trigonal Hf3Zr3VBi2 in P31m, neutral vanadium self-interstitial, 27-atom supercell, referenced to the pure elements / HSE (remark: doubtful: it includes the strain energy of another functional's geometry) / formation energy: 2.6 eV
orthorhombic Rb2PdCl3I in Amm2, V_{Rb}⁰, 28-atom supercell, referenced to the pure elements / r²SCAN / formation energy: 4.5 eV
cubic Ti6PdIn in Pm-3, V_{Pd}⁰, 32-atom supercell, referenced to the pure elements / r2SCAN+SOC / formation energy: 4.4 eV
orthorhombic InGa2Al2N5 in Imm2, V_{Ga}⁰, 30-atom supercell, referenced to the pure elements / MACE-MPA-0 (machine-learned potential) / formation energy: 7.0 eV
cubic Sr8Rh5 in Pm-3m, V_{Rh}⁰ (site 3 of 3), supercell size: 26 atoms, chemical potential limit: Sr-rich / PET-MAD-S 1.6 (machine-learned potential) / formation energy: 0.2 eV
tetragonal TaFePt2 in I4/mmm, Pt_{Fe}⁰, 36-atom supercell, referenced to the pure elements / r²SCAN / formation energy: -0.4 eV
tetragonal Hf2VZn in P4/mmm, Zn_{Hf}⁰, 32-atom supercell, referenced to the pure elements / GGA-PBEsol (remark: doubtful: the cells may be in different spin or electronic states, so their differences needn't come from the stated change) / formation energy: 0.3 eV
orthorhombic InAl4P4As in Imm2, V_{P}⁰ (site 2 of 4), 30-atom supercell, referenced to the pure elements / r²SCAN / formation energy: 4.7 eV
monoclinic Nb4MoGe3 in C2/c, Mo_{Ge}⁰ (next to 2 Ge and 8 Nb), 32-atom supercell, referenced to the pure elements / GGA-PBEsol / formation energy: 2.1 eV
tetragonal MgPd5Te in P4/mmm, Pd_{Te}⁰, 28-atom supercell, referenced to the pure elements / HSE (remark: doubtful: it includes the strain energy of another functional's geometry) / formation energy: 3.2 eV
monoclinic Ga2Al4N3P3 in Cm, V_{Ga}⁰ (3-fold site), 24-atom supercell, referenced to the pure elements / PET-OMat-S (machine-learned potential) / formation energy: 4.4 eV
CaRuCoSi2 in I-4m2, neutral Ca vacancy, 25-atom cell, from the pure elements / GGA-PBEsol / formation energy: 3.8 eV
Mg3Y3Au2Ga in P-62m, neutral Y vacancy, 27-atom cell, from the pure elements / rev-vdW-DF2 (remark: doubtful: it includes the strain energy of another functional's geometry) / formation energy: 2.7 eV
AgSb3 in R-3m, neutral Ag vacancy, 52-atom cell, Sb-rich / HSE (remark: doubtful: it includes the strain energy of another functional's geometry) / formation energy: 0.9 eV
tetragonal Ni3Cu in I4/mmm, B_{i}⁰, supercell size: 32 atoms, chemical potential limit: Ni-rich / GGA-PBEsol / formation energy: -0.5 eV
tetragonal Mg2YSnN in P4/mmm, Mg_{Y}⁰, 30-atom supercell, referenced to the pure elements / r²SCAN / formation energy: 2.1 eV
tetragonal Y4AuAg3 in P4/mmm, V_{Ag}⁰ (site 1 of 2), 32-atom supercell, referenced to the pure elements / r²SCAN / formation energy: 1.4 eV
trigonal MgCdZn6O8 in P3m1, Cd_{Zn}⁰ (site 2 of 2), 32-atom supercell, referenced to the pure elements / r2SCAN+D3(BJ) / formation energy: 1.3 eV
MgLa9Sn2 in P4/mmm, neutral La interstitial, 24-atom cell, from the pure elements / HSE (remark: doubtful: it includes the strain energy of another functional's geometry) / formation energy: 1.8 eV
triclinic Au5GaSn4 in P1, V_{Au}⁰ (site 4 of 5), 30-atom supercell, referenced to the pure elements / r²SCAN / formation energy: 0.5 eV
NiAuAgIn2 in P3m1, neutral Ag-on-In antisite (next to 3 Ag, 3 Au, 3 In and 2 Ni), 30-atom cell, from the pure elements / PET-MAD-S 1.6 (machine-learned potential) / formation energy: 0.6 eV
hexagonal CaPd4Al6 in P-6m2, Pd_{Al}⁰ (12-fold site), 33-atom supercell, referenced to the pure elements / HSE (remark: doubtful: it includes the strain energy of another functional's geometry) / formation energy: 0.3 eV
monoclinic Cu2CdSnS3Se in Cm, V_{Se}⁰, 32-atom supercell, referenced to the pure elements / GGA-PBEsol / formation energy: 1.5 eV
triclinic In4AsSb3 in P-1, In_{Sb}⁰ (site 2 of 2), 32-atom supercell, referenced to the pure elements / r²SCAN / formation energy: -0.1 eV